{"compound": "baddeleyite-type HfO2", "system": "Ti–Zr complex (Ti_Hf–Zr_Hf), charge -2, spin 1, about C1 symmetry, nucleus: Hf with 7 O at 2.05 to 2.27 Å, 3.39 Å from the atom with the most spin", "method": "DD-PBE0 on HSE06 geometries", "remark": "hardly checked against measurements for such a metal; the isotropic part lacks core polarization", "isotropic hyperfine coupling constant of ¹⁷⁷Hf [MHz]": 2.74, "¹⁷⁷Hf dipolar HFC A_dip (A∥ = A_iso + 2A_dip) [MHz]": -0.08}